According to r²SCAN, BaZn2O3 (space group Cmcm) has a formation energy per atom of -2.0 eV/atom.
At the r²SCAN level, RbMg(CO3)F (space group P-62m) shows a formation energy per atom of -2.4 eV/atom.
According to r2SCAN+rVV10, BiScTe3 (space group Pnma) has a formation energy per atom of -0.8 eV/atom.
According to r²SCAN, monoclinic Co3Se4 has a formation energy per atom of -0.3 eV/atom. When Co0.75Se (alloy) is measured, the formation enthalpy is -54.5 kJ/mol (298.15 K, recalculated from high-temperature measurements).